Calculated properties

Compound & Symmetry & Case & Theory & Result \\
\hline
HfGeTiO6 & Imm2 & on the lattice of HfZrTiO6 & r2SCAN meta-GGA & mean distance to the nearest neighbour 2.084 Å; mean distance from the Ge site to its 8 nearest neighbours 2.121 Å \\
HgZnTe2 & R3m & on the lattice of CdZnTe2 & DFT-LDA & mean distance to the nearest neighbour 2.648 Å; mean distance from the Hg site to its 4 nearest neighbours 2.757 Å \\
W$_2$MoS$_6$ & - & 2D sheet, +0.5% in-plane biaxial strain & GGA-PBEsol & mean distance to the nearest neighbour 2.398 Å; height between the outermost atoms 3.123 Å; shortest distance from S to its first shell of neighbours 2.394 Å; longest distance from S to its first shell of neighbours 2.404 Å \\
tetragonal Sr$_6$CN$_2$Se & P4/mmm, No. 123 & lattice parameters set to Sr$_6$CN$_2$Te values & GGA-PBEsol & mean distance to the nearest neighbour 2.704 Å; mean distance from the Se site to its 12 nearest neighbours 3.686 Å \\
Ge2Si5C5 & Cm & at 12 GPa & r2SCAN meta-GGA & mean distance to the nearest neighbour 1.798 Å \\
monoclinic Co$_2$PtNiSi$_4$ & Pm, No. 6 & lattice parameters set to Ir$_2$PtNiSi$_4$ values & r2SCAN meta-GGA & mean distance to the nearest neighbour 2.345 Å; mean distance from the Co site to its 10 nearest neighbours 2.576 Å \\
orthorhombic AlHf$_2$NbO$_8$ & Cmm2, No. 35 & lattice parameters set to VHf$_2$NbO$_8$ values & GGA-PBEsol & mean distance to the nearest neighbour 1.981 Å; mean distance from the Al site to its 6 nearest neighbours 1.973 Å \\
orthorhombic aluminum orthotantalate (AlTaO$_4$) & Pbcn, No. 60 & ε = +2% along [010], all other strain components zero & GGA-PBEsol & mean distance to the nearest neighbour 1.901 Å; shortest distance from Ta to its first shell of neighbours 1.928 Å; longest distance from Ta to its first shell of neighbours 2.097 Å \\
tetragonal Ni$_3$Os & I4/mmm, No. 139 & lattice parameters set to Ni$_3$Fe values & GGA-PBE & mean distance to the nearest neighbour 2.503 Å; mean distance from the Os site to its 12 nearest neighbours 2.504 Å \\
tetragonal Ba$_2$TiSnO$_6$ & P4/mmm, No. 123 & (001) biaxial strain, ε$_∥$ = +1%, ε$_⊥$ = 0 & GGA-PBEsol & mean distance to the nearest neighbour 2.179 Å; shortest distance from Ti to its first shell of neighbours 1.946 Å; longest distance from Ti to its first shell of neighbours 2.054 Å \\
TiCr2Ge6 & C222 & -4.5% biaxial strain in the (001) plane, other dimensions held & GGA-PBE & mean distance to the nearest neighbour 2.561 Å; shortest distance from Ge to its first shell of neighbours 2.540 Å; longest distance from Ge to its first shell of neighbours 2.666 Å \\
hexagonal Zr$_2$SnO$_3$ & P$\bar{6}$m2, No. 187 & lattice parameters set to Zr$_2$PbO$_3$ values & GGA-PBEsol & mean distance to the nearest neighbour 2.324 Å; mean distance from the Sn site to its 12 nearest neighbours 3.070 Å \\
ordered W$_{0.5}$Mo$_{0.5}$TeS & - & 2D sheet, +2.4% in-plane biaxial strain & GGA-PBE & mean distance to the nearest neighbour 2.559 Å; height between the outermost atoms 3.418 Å; shortest distance from S to its first shell of neighbours 2.385 Å; longest distance from S to its first shell of neighbours 2.426 Å \\
Ca2FeH6 & Fm-3m & on the lattice of Ca2OsH6 & GGA-PBEsol & mean distance to the nearest neighbour 1.805 Å; mean distance from the Fe site to its 6 nearest neighbours 1.596 Å \\
monoclinic Nb$_2$W$_2$Mo & Cm, No. 8 & (001) biaxial strain, ε$_∥$ = +3%, ε$_⊥$ = 0 & r2SCAN meta-GGA & mean distance to the nearest neighbour 2.784 Å; shortest distance from W to its first shell of neighbours 2.784 Å; longest distance from W to its first shell of neighbours 2.873 Å \\
trigonal ZrCrN$_2$ & P$\bar{3}$m1, No. 164 & lattice parameters set to ZrMoN$_2$ values & GGA-PBEsol & mean distance to the nearest neighbour 2.173 Å; mean distance from the Cr site to its 6 nearest neighbours 2.107 Å \\
tetragonal ordered Cd$_{0.5}$Zn$_{0.5}$Te & P$\bar{4}$m2, No. 115 & ε = +1.6% along [001], all other strain components zero & GGA-PBE & mean distance to the nearest neighbour 2.750 Å; shortest distance from Zn to its first shell of neighbours 2.712 Å; longest distance from Zn to its first shell of neighbours 2.712 Å \\
tetragonal lanthanum nickel borocarbide (LaNi$_2$B$_2$C) & I4/mmm, No. 139 & lattice parameters set to LuNi$_2$B$_2$C values & GGA-PBEsol & mean distance to the nearest neighbour 1.837 Å; mean distance from the La site to its 4 nearest neighbours 2.426 Å \\
C14 HfAl2 & P63/mmc & +3% biaxial strain in the (0001) plane, other dimensions held & r2SCAN meta-GGA & mean distance to the nearest neighbour 2.791 Å; shortest distance from Hf to its first shell of neighbours 3.114 Å; longest distance from Hf to its first shell of neighbours 3.302 Å \\
MgZn2 & Fd-3m & on the lattice of MgCu2 & GGA-PBEsol & mean distance to the nearest neighbour 2.595 Å; mean distance from the Zn site to its 6 nearest neighbours 2.454 Å \\
Ga4P2AsSb & Cm & +0.75% shear strain between [100] and [010] & GGA-PBE & mean distance to the nearest neighbour 2.434 Å; shortest distance from As to its first shell of neighbours 2.440 Å; longest distance from As to its first shell of neighbours 2.512 Å \\
cubic W$_3$Al & Pm$\bar{3}$n, No. 223 & lattice parameters set to V$_3$Al values & GGA-PBEsol & mean distance to the nearest neighbour 2.446 Å; mean distance from the W site to its 14 nearest neighbours 2.761 Å \\
gallium monoselenide (GaSe) & - & 2D sheet, +1.6% in-plane biaxial strain & GGA-PBEsol & mean distance to the nearest neighbour 2.465 Å; height between the outermost atoms 4.754 Å; shortest distance from Se to its first shell of neighbours 2.486 Å; longest distance from Se to its first shell of neighbours 2.486 Å \\
hexagonal ordered Ta$_{0.5}$Nb$_{0.5}$C & P$\bar{6}$m2, No. 187 & sheared by +4.5% between the [11$\bar{2}$0] and [1$\bar{1}$00] axes & GGA-PBEsol & mean distance to the nearest neighbour 2.242 Å; shortest distance from C to its first shell of neighbours 2.240 Å; longest distance from C to its first shell of neighbours 2.273 Å \\
trigonal ordered TiSi$_{0.5}$Ge$_{1.5}$ & P3m1, No. 156 & lattice parameters set to Sn$_2$SiGe$_3$ values & r2SCAN meta-GGA & mean distance to the nearest neighbour 2.555 Å; mean distance from the Ti site to its 4 nearest neighbours 2.585 Å \\
HfVS$_4$ & - & 2D sheet, ΔL/L$_0$ = +1.6% along the in-plane direction orthogonal to a shortest lattice vector, other dimensions clamped & GGA-PBE & mean distance to the nearest neighbour 2.435 Å; height between the outermost atoms 2.929 Å; shortest distance from Hf to its first shell of neighbours 2.521 Å; longest distance from Hf to its first shell of neighbours 2.545 Å \\
GeBi$_2$Te$_4$ & - & 2D sheet, +1% in-plane biaxial strain & GGA-PBEsol & mean distance to the nearest neighbour 3.016 Å; height between the outermost atoms 10.82 Å; shortest distance from Ge to its first shell of neighbours 2.985 Å; longest distance from Ge to its first shell of neighbours 2.985 Å \\
rhombohedral ordered Mg$_{0.5}$Zn$_{0.5}$HfO$_3$ & R3, No. 146 & (11$\bar{2}$0) biaxial strain, ε$_∥$ = +1%, ε$_⊥$ = 0 & r2SCAN meta-GGA & mean distance to the nearest neighbour 2.027 Å; shortest distance from O to its first shell of neighbours 2.014 Å; longest distance from O to its first shell of neighbours 2.428 Å \\
orthorhombic ordered Zr$_{0.5}$Hf$_{0.5}$Si & Pmmm, No. 47 & lattice parameters set to ZrTaSi$_2$ values & GGA-PBEsol & mean distance to the nearest neighbour 2.652 Å; mean distance from the Hf site to its 12 nearest neighbours 2.882 Å \\
NaLaAlTaO6 & F-43m & on the lattice of NaLaFeTaO6 & GGA-PBEsol & mean distance to the nearest neighbour 2.052 Å; mean distance from the Al site to its 6 nearest neighbours 1.876 Å \\
Bi2Sb2Se3STe2 & Pm & +1.5% shear strain between [100] and [010] & PBE+D3(BJ) & mean distance to the nearest neighbour 2.844 Å; shortest distance from Se to its first shell of neighbours 2.804 Å; longest distance from Se to its first shell of neighbours 2.887 Å \\
Nb5P6 & P63/mcm & +1.5% biaxial strain in the (0001) plane, other dimensions held & GGA-PBEsol & mean distance to the nearest neighbour 2.503 Å; shortest distance from Nb to its first shell of neighbours 2.503 Å; longest distance from Nb to its first shell of neighbours 2.581 Å \\